Simulation summary

With PBEsol on r²SCAN geometries, we obtain for dissolved Co in OsAl (Pm-3m) (rich limits set by the pure elements or spontaneous vacancies, ignoring other compounds) (remark: the same calculation in r2SCAN missed its lab check; this route is in doubt) an equilibrium activation energy of diffusion by Os vacancies, from its most stable site (Os-rich) of 4.27 eV, an equilibrium activation energy of diffusion by Al vacancies, from its most stable site (Os-rich) of 7.23 eV, an equilibrium activation energy of diffusion by Os vacancies, from its most stable site (Al-rich) of 3.56 eV and an equilibrium activation energy of diffusion by Al vacancies, from its most stable site (Al-rich) of 9.35 eV.